Crystal; Symmetry; Method; Remark; Result
RbWCl₆; #166; PET-MAD-S 1.6 (machine-learned potential); -; "GH 6.01 GPa; VRH Young's modulus 15.70 GPa; elastic modulus C11 19.40 GPa; elastic modulus C12 11.01 GPa; elastic modulus C13 7.31 GPa; elastic modulus C33 33.40 GPa"
PbSbO₂I; #63; PBE0; -; "GH 23.82 GPa; VRH Young's modulus 60.80 GPa; isotropic Poisson ratio (VRH) 0.276; polycrystalline longitudinal sound velocity 3.245 km s⁻¹; polycrystalline transverse sound velocity 1.805 km s⁻¹; θD^el 213.1 K"
Ni₉AgAu₂C₃; #164; SevenNet-0 (machine-learned potential); -; "GH 29.15 GPa; VRH Young's modulus 83.09 GPa; Γ-point frequency of the computational cell's topmost phonon branch 519.8 cm^-1; ΔE_mix vs. Pm3̄m Ni₃AuC and Pm3̄m Ni₃AgC -0.678 meV per atom; isotropic Poisson ratio (VRH) 0.425; polycrystalline longitudinal sound velocity 4.649 km s⁻¹"
Ti₃Co₂Au₃; #189; PET-OMat-S (machine-learned potential); -; "GH 59.13 GPa; VRH Young's modulus 157.4 GPa; elastic modulus C11 263.9 GPa; elastic modulus C12 127.1 GPa; elastic modulus C13 108.3 GPa; elastic modulus C33 202.8 GPa"
Ti₅Nb₄; #69; PET-MAD-S 1.6 (machine-learned potential); doubtful: it relaxed to a cell whose proportions differ from the given one's by over 8%; "GH 17.71 GPa; VRH Young's modulus 50.46 GPa; Γ-point frequency of the computational cell's topmost phonon branch 207.8 cm^-1; isotropic Poisson ratio (VRH) 0.424; polycrystalline longitudinal sound velocity 4.600 km s⁻¹; polycrystalline transverse sound velocity 1.666 km s⁻¹"
SrCuCrS₃; #11; PBEsol; -; "GH 35.78 GPa; VRH Young's modulus 90.90 GPa; highest spin moment of any atom 2.709 μB; isotropic Poisson ratio (VRH) 0.270"
BaIrPtS₄O₂; #5; SevenNet-0 (machine-learned potential); -; "GH 6.47 GPa; VRH Young's modulus 18.36 GPa; Γ-point frequency of the computational cell's topmost phonon branch 618.7 cm^-1; isotropic Poisson ratio (VRH) 0.419; polycrystalline longitudinal sound velocity 2.758 km s⁻¹; polycrystalline transverse sound velocity 1.027 km s⁻¹"
double perovskite K₂LiAlH₆; -; HSE06; -; "GH 25.42 GPa; VRH Young's modulus 60.12 GPa; elastic modulus C11 50.75 GPa; elastic modulus C12 21.98 GPa; elastic modulus C44 37.21 GPa; isotropic Poisson ratio (VRH) 0.183"
KHfO₃; #12; r2SCAN; -; "GH 49.63 GPa; VRH Young's modulus 129.9 GPa; isotropic Poisson ratio (VRH) 0.309; polycrystalline longitudinal sound velocity 5.373 km s⁻¹; polycrystalline transverse sound velocity 2.824 km s⁻¹; θD^el 388.5 K"
Al₂B₂PSbAs₂; #1; PET-MAD-S 1.6 (machine-learned potential); -; "GH 53.59 GPa; VRH Young's modulus 131.8 GPa; Γ-point frequency of the computational cell's topmost phonon branch 614.9 cm^-1; ΔE_mix vs. Cm Al₂B₂PAs₃ and Cm Al₂B₂PSb₃ 53.08 meV per atom; isotropic Poisson ratio (VRH) 0.229; Vickers hardness (empirical model) 8.093 GPa"
HfPtPdCu; #119; PET-MAD-S 1.6 (machine-learned potential); -; "GH 67.06 GPa; VRH Young's modulus 178.5 GPa; elastic modulus C11 221.5 GPa; elastic modulus C12 162.3 GPa; elastic modulus C13 133.4 GPa; elastic modulus C33 286.7 GPa"
BeZnTeSe; #26; r2SCAN; -; "GH 36.00 GPa; VRH Young's modulus 90.53 GPa; Γ-point frequency of the computational cell's topmost phonon branch 475.7 cm^-1; ΔE_mix vs. Pmc21 BeZnTe₂ and Pmc21 BeZnSe₂ 40.69 meV per atom; isotropic Poisson ratio (VRH) 0.258; polycrystalline longitudinal sound velocity 4.611 km s⁻¹"
FeBi2; I4/mcm; PET-OMat-S (machine-learned potential); -; "GH 17.22 GPa; VRH Young's modulus 47.68 GPa; elastic modulus C11 85.93 GPa; elastic modulus C12 53.10 GPa; elastic modulus C13 58.72 GPa; elastic modulus C33 113.2 GPa"
Ag7AuAl2Sb; Cm; PET-OMAD-S (machine-learned potential); -; "GH 23.52 GPa; VRH Young's modulus 65.52 GPa; isotropic Poisson ratio (VRH) 0.393; polycrystalline longitudinal sound velocity 3.655 km s⁻¹; polycrystalline transverse sound velocity 1.537 km s⁻¹; θD^el 200.9 K"
Fe₆AlGaSi₄; #191; PET-OMat-S (machine-learned potential); -; "GH 100.3 GPa; VRH Young's modulus 252.1 GPa; elastic modulus C11 347.7 GPa; elastic modulus C12 132.8 GPa; elastic modulus C13 69.48 GPa; elastic modulus C33 325.6 GPa"
Ti₂Cr₂Al₇Ga₅; #121; MACE-MPA-0 (machine-learned potential); -; "GH 68.93 GPa; VRH Young's modulus 172.0 GPa; Γ-point frequency of the computational cell's topmost phonon branch 321.5 cm^-1; ΔE_mix vs. P4/mmm TiCrAl₆ and P4/mmm TiCrGa₆ -19.83 meV per atom; isotropic Poisson ratio (VRH) 0.247; polycrystalline longitudinal sound velocity 6.335 km s⁻¹"
InAl₃P₃Sb; #160; PET-OMAD-S (machine-learned potential); -; "GH 31.59 GPa; VRH Young's modulus 82.08 GPa; elastic modulus C11 113.8 GPa; elastic modulus C12 47.53 GPa; elastic modulus C13 39.93 GPa; elastic modulus C33 130.4 GPa"
AlIn2Se3; P1; MACE-MPA-0+D3(BJ) (machine-learned potential); -; "GH 14.30 GPa; VRH Young's modulus 35.81 GPa; isotropic Poisson ratio (VRH) 0.252"
Ti6V6Cr2Cu; Fmmm; MACE-MPA-0 (machine-learned potential); -; "GH 27.76 GPa; VRH Young's modulus 77.48 GPa; Γ-point frequency of the computational cell's topmost phonon branch 233.7 cm^-1; isotropic Poisson ratio (VRH) 0.396; polycrystalline longitudinal sound velocity 5.214 km s⁻¹; polycrystalline transverse sound velocity 2.166 km s⁻¹"
Sc₂Al₃Ge₂; #12; MACE-MPA-0 (machine-learned potential); -; "GH 48.55 GPa; VRH Young's modulus 123.0 GPa; isotropic Poisson ratio (VRH) 0.266; polycrystalline longitudinal sound velocity 6.033 km s⁻¹; polycrystalline transverse sound velocity 3.405 km s⁻¹; θD^el 431.0 K"
Au₃Ag₄; #12; EAM (force field); -; "GH 19.04 GPa; VRH Young's modulus 54.15 GPa; isotropic Poisson ratio (VRH) 0.422; polycrystalline longitudinal sound velocity 3.177 km s⁻¹; polycrystalline transverse sound velocity 1.167 km s⁻¹; θD^el 152.4 K"
La₈P₄Se₂S; #12; PET-OMat-S (machine-learned potential); -; "GH 33.10 GPa; VRH Young's modulus 84.42 GPa; Γ-point frequency of the computational cell's topmost phonon branch 259.5 cm^-1; ΔE_mix vs. C2/m La₈P₄S₃ and C2/m La₈P₄Se₃ 7.071 meV per atom; isotropic Poisson ratio (VRH) 0.275; polycrystalline longitudinal sound velocity 4.434 km s⁻¹"
IrCo₄; #139; PET-OMat-S (machine-learned potential); -; "GH 106.9 GPa; VRH Young's modulus 267.8 GPa; elastic modulus C11 349.7 GPa; elastic modulus C12 63.95 GPa; elastic modulus C13 142.7 GPa; elastic modulus C33 231.8 GPa"
Pd₂CoNi₃Sn₈; #1; MACE-MPA-0 (machine-learned potential); -; "GH 41.59 GPa; VRH Young's modulus 109.1 GPa; Γ-point frequency of the computational cell's topmost phonon branch 204.1 cm^-1; ΔE_mix vs. C2/m PdNi₂Sn₄ and C2/m PdCo₂Sn₄ -1.379 meV per atom; isotropic Poisson ratio (VRH) 0.311; polycrystalline longitudinal sound velocity 4.190 km s⁻¹"
SrAgCu; #119; PET-MAD-S 1.6 (machine-learned potential); -; "GH 17.76 GPa; VRH Young's modulus 47.50 GPa; elastic modulus C11 65.57 GPa; elastic modulus C12 33.80 GPa; elastic modulus C13 40.56 GPa; elastic modulus C33 82.97 GPa"
K₄Cu₂SbBi; #38; PET-OMAD-S (machine-learned potential); -; "GH 9.10 GPa; VRH Young's modulus 23.25 GPa; isotropic Poisson ratio (VRH) 0.278; polycrystalline longitudinal sound velocity 2.731 km s⁻¹; polycrystalline transverse sound velocity 1.514 km s⁻¹; θD^el 157.9 K"
BaAuGe₂; #63; PET-MAD-S 1.6 (machine-learned potential); -; "GH 29.28 GPa; VRH Young's modulus 75.54 GPa; isotropic Poisson ratio (VRH) 0.290; polycrystalline longitudinal sound velocity 3.495 km s⁻¹; polycrystalline transverse sound velocity 1.902 km s⁻¹; θD^el 217.2 K"
Cu₅Al₂; #166; EAM (force field); -; "GH 56.91 GPa; VRH Young's modulus 151.7 GPa; elastic modulus C11 252.9 GPa; elastic modulus C12 108.3 GPa; elastic modulus C13 89.65 GPa; elastic modulus C33 276.7 GPa"
SrCaRh₂Ge₂; #99; PET-OMAD-S (machine-learned potential); -; "GH 36.40 GPa; VRH Young's modulus 89.13 GPa; elastic modulus C11 129.1 GPa; elastic modulus C12 48.80 GPa; elastic modulus C13 36.11 GPa; elastic modulus C33 49.39 GPa"
CaY₂Ru; #123; PET-MAD-S 1.6 (machine-learned potential); -; "GH 19.79 GPa; VRH Young's modulus 51.10 GPa; elastic modulus C11 107.8 GPa; elastic modulus C12 0.83 GPa; elastic modulus C13 24.95 GPa; elastic modulus C33 55.94 GPa"
CoAg₃Al₄; #21; EAM (force field); doubtful: it relaxed to a cell whose proportions differ from the given one's by over 8%; "GH 39.24 GPa; VRH Young's modulus 106.4 GPa; isotropic Poisson ratio (VRH) 0.356; polycrystalline longitudinal sound velocity 5.255 km s⁻¹; polycrystalline transverse sound velocity 2.487 km s⁻¹; θD^el 330.3 K"
Cu4Rh2Al9; R3; PET-OMat-S (machine-learned potential); -; "GH 65.34 GPa; VRH Young's modulus 164.5 GPa; Γ-point frequency of the computational cell's topmost phonon branch 400.7 cm^-1; ΔE_mix vs. P3̄m1 Cu₂Al₃ and P3̄m1 Rh₂Al₃ -80.35 meV per atom; isotropic Poisson ratio (VRH) 0.259; polycrystalline longitudinal sound velocity 6.263 km s⁻¹"